KLiNpCl5 (#15)
functional: r2SCAN+rVV10 shifted to the HSE06 gap
refractive index at 589 nm (nearly perpendicular to the ab plane): 1.65
refractive index at 589 nm (along b): 1.67
refractive index at 589 nm (at 7° from a): 1.67

LiGdS2 (#166)
functional: DFT-r2SCAN
energy above hull: 0.0 meV/atom
cohesive energy: 4.95 eV/atom
density: 4.53 g/cm³

Mg5PdAu2 (#55)
functional: DFT-r2SCAN
energy of formation: -0.53 eV/atom

NbPd6Cu (#123)
functional: DFT-r2SCAN
energy of formation: -0.30 eV/atom

Na3SrEu2Sb2As (#38)
functional: r2SCAN+rVV10
energy of formation: -1.01 eV/atom

Hf2CrCo3 (#166)
functional: DFT-r2SCAN
mean interband ε2 from 800 to 2500 nm: 43

KMgBe2F8 (#2)
functional: r2SCAN shifted to the HSE06 gap
refractive index at long wavelengths: 1.46
electronic permittivity: 2.13
refractive index at 589 nm: 1.51
birefringence at long wavelengths: 0.277
birefringence at 589 nm: 0.388
onset of direct absorption at 1 per μm: 3.08 eV

La4Ge2C (#64)
functional: DFT-r2SCAN
colour CIELAB (L*): 71
colour CIELAB (a*): 1
colour CIELAB (b*): -2
colour CIELAB (C*): 2

LaGaSi (Pmma)
functional: DFT-r2SCAN
resistivity times mean free path along worst axis: 59.3 ×10⁻¹⁶ Ω m²

YPdIn6 (P4/mmm)
functional: DFT-r2SCAN
volume: 24.6 Å³/atom

BaSrS2 (#166)
functional: r2SCAN+rVV10
electron mass (in the ab plane): 0.43 m_e
electron mass (along c): 0.44 m_e

Pt2Cu3Au (P4/mmm)
functional: DFT-r2SCAN
remark: metallic, and in good metals electrons carry most of the heat
bulk over shear modulus: 3.33
longitudinal sound speed: 4.17 km/s
transverse sound speed: 1.93 km/s
mean sound speed: 2.17 km/s
Debye temperature: 270 K
minimum lattice thermal conductivity: 0.78 W/(m K)

AgInP2O7 (#14)
functional: DFT-r2SCAN
field gradient Vzz (Ag): -7.93 ×10²¹ V/m²
field gradient's asymmetry (Ag): 0.16
field gradient Vzz (In): 2.88 ×10²¹ V/m²
field gradient's asymmetry (In): 0.45
quadrupole coupling size (In): 53.8 MHz
highest NQR line (In): 8.82 MHz

Ba2MgScSe5 (#36)
functional: r2SCAN+rVV10
volume: 28.0 Å³/atom

CuZn2Al (#59)
functional: DFT-r2SCAN
mean Bader basin volume (Cu): 15.1 Å³
mean Bader basin volume (Zn): 14.5 Å³
mean Bader basin volume (Al): 10.2 Å³

Ba3PuRe2N8 (P-3m1)
functional: DFT-HSE06
theoretical least direct gap: 2.08 eV